formula & space group & theory & formation energy from the elements [eV atom⁻¹] \\
\hline
Li2FePd3 & P4/mmm & DFT (r2SCAN) & -0.31 \\
InTiZrN & P63mc & hybrid DFT (HSE06) & -1.14 \\
Sn3Ca2O8 & C2/m & DFT (r2SCAN) & -2.34 \\
LaY7O12 & C2/c & hybrid DFT (HSE06) & -3.68 \\
orthorhombic Mo3Cr2O12 & - & r2SCAN+U & -2.06 \\
TaCuGe24Si32P6 & P1 & DFT (r2SCAN) & 0.05 \\
NbHTe2 & P63/mmc & r2SCAN+rVV10 & -0.55 \\
FeMgCaNaSi4O12 & C2 & r2SCAN+U & -2.97 \\
Ni5Sc & P6/mmm & DFT (r2SCAN) & -0.26 \\
La2Au2O6H & P1 & DFT (r2SCAN) & -1.96 \\
Zr3C2Bi & P63/mmc & DFT (r2SCAN) & -0.86 \\
AgSbTeO6 & Imma & DFT (r2SCAN) & -1.06 \\